DFT results

[DFT-r2SCAN] orthorhombic ZrNiAg₂ (space group Cmcm): ΔHf = -0.04 eV atom⁻¹